Calculations on the reaction O-H* + Hf(NMe2)4 → O-Hf(NMe2)3* + HNMe2 (Hf(NMe2)4 = tetrakis(dimethylamido)hafnium) at a full inhibitor layer of 1-octanethiol (bound by OctSH + OH* → C8H17S* + H2O; 4.2 per nm²) on amorphous HfO2 film surface with an areal OH density of 6.7/nm² (1.19 nm² supercell, gas pressure 10 Pa) with transition-state theory on HSE06-D3(BJ)//r2SCAN+rVV10 (remark: not checked against measurements; from a constrained structure, not a true saddle; one patch of a glass that a learned potential made; with estimated vibrations) yield a log k (base 10, k in s⁻¹) for the surface reaction from the adsorbed state at 250 °C of -36.8.